Simulation summary

Sr₂AgBi (1 1 0) (Fm3̄m, #225), 14.0 Å film by MACE-MPA-0 (machine-learned potential) -> surface energy 0.45 J m⁻²
K₃H₂F (I4/mmm, #139), neutral vacant potassium site (next to 4 F and 2 H), 30-atom cell by r2SCAN -> computed largest Eg near the Fermi energy 4.479 eV, computed gap between the highest occupied and lowest unoccupied levels 0.000 eV
LaAlGe₂ (0 0 1) (Cmcm, #63), 9.4 Å film by HSE06 -> work function φ 3.59 eV
PtPd (112̄0) (P6̄m2, #187), 12.2 Å film by HSE06 (remark: doubtful: it includes the strain energy of another functional's geometry) -> surface energy 1.71 J m⁻²
Ti₂Cu₃Al (0 1 0) (Cmmm, #65), 19.0 Å film by AM05 (remark: doubtful: it includes the strain energy of another functional's geometry) -> surface energy 2.26 J m⁻²
Ca₃Cu₄Si₂ (C2/m, #12), neutral antisite silicon on the copper sublattice (next to 2 Cu and 1 Si), 27-atom cell, from the pure elements by LDA (remark: doubtful: it includes the strain energy of another functional's geometry) -> defect formation energy -1.22 eV
Au₂Ag₇ (P6̄2m, #189), zinc atom occupying a silver lattice site (11-fold site), 1 in 21 by r2SCAN -> length of lattice vector a 7.973 Å, lattice constant c 2.841 Å, avg. dopant–NN distance (11 neighbors) 2.791 Å, relative change in volume per atom -0.750 %
Ti₄Mo₄C₃N₅ (P3m1, #156), boron atom occupying a nitrogen lattice site (site 3 of 5), 6.67% B by r2SCAN -> electronic DOS in a window of about ±0.4 eV centered on the Fermi energy 0.508 states/eV per atom